First-principles data

Task: estimate the PET-OMAD-S (machine-learned potential) result for ScPt₂Sn (I4/mmm).
Answer: lowest zone-center optical phonon frequency (negative if imaginary) 36.51 cm-1

Task: estimate the HSE06 result for La3ZnCd2 (P4/mmm).
Answer: lowest zone-center optical phonon frequency (negative if imaginary) 56.60 cm-1

Task: estimate the HSE06+D3(BJ) result for TaF4 (I4/mmm) (-3% biaxial strain in the (001) plane, other dimensions held).
Answer: lowest zone-center optical phonon frequency (negative if imaginary) 103.8 cm-1

Task: estimate the r2SCAN result for CsMgSbBr₆ (P312).
Answer: lowest zone-center optical phonon frequency (negative if imaginary) 27.86 cm-1, mean clamped-ion dielectric constant 3.191, n_avg (long-wavelength limit, mean over directions) 1.786 and signed birefringence (nε − nω) -0.193

Q: What does HSE06 give for NaMnSe₂ (I-4m2)?
A: The lowest zone-center optical phonon frequency (negative if imaginary) is 52.02 cm-1.

Task: estimate the r2SCAN result for RhPt₂Sn (P4/mmm) (+2.4% uniaxial strain along [110]).
Answer: lowest zone-center optical phonon frequency (negative if imaginary) 95.09 cm-1

Q: What does r2SCAN give for Nb2Ta (C2/m) (+0.5% uniaxial strain along [100])?
A: The lowest zone-center optical phonon frequency (negative if imaginary) is 146.1 cm-1.

Task: estimate the PBEsol result for In5Al2P7 (R3m).
Answer: lowest zone-center optical phonon frequency (negative if imaginary) 32.22 cm-1

Task: estimate the LDA result for MgCuP (P4/nmm).
Answer: lowest zone-center optical phonon frequency (negative if imaginary) 123.0 cm-1

Task: estimate the r2SCAN result for PtTe2 (P-3m1) (-1% uniaxial strain along [11-20]).
Answer: lowest zone-center optical phonon frequency (negative if imaginary) 110.3 cm-1

Q: What does r2SCAN give for c-hafnium(IV) nitride (+1.5% uniaxial strain along [110])?
A: The lowest zone-center optical phonon frequency (negative if imaginary) is 88.12 cm-1, the mean clamped-ion dielectric constant is 10.05 and the n_avg (long-wavelength limit, mean over directions) is 3.170.

Q: What does MACE-MPA-0 (machine-learned potential) give for Cu₂NiSiO₄ (P2/m)?
A: The lowest zone-center optical phonon frequency (negative if imaginary) is 99.53 cm-1.

Q: What does PBEsol give for Sc₃AlN₄ (Pm-3m) (-1.5% uniaxial strain along [001])?
A: The lowest zone-center optical phonon frequency (negative if imaginary) is -72.74 cm-1.

Q: What does r2SCAN give for HgZn₇Te₈ (P3m1)?
A: The lowest zone-center optical phonon frequency (negative if imaginary) is 17.39 cm-1, the average lattice thermal conductivity at room temperature is 3.349 W/mK, the κ_lat ⊥ c at room temperature is 4.142 W/mK and the average lattice thermal conductivity of the isotopically pure crystal at room temperature is 3.446 W/mK.

Q: What does SevenNet-0 (machine-learned potential) give for Ba₂SrAl₂O₆ (C2/m)?
A: The lowest zone-center optical phonon frequency (negative if imaginary) is 15.48 cm-1.

Q: What does PBEsol give for ThCr2Si2-type SrCo₂Si₂ (+0.5% biaxial strain in the (001) plane)?
A: The lowest zone-center optical phonon frequency (negative if imaginary) is 161.9 cm-1.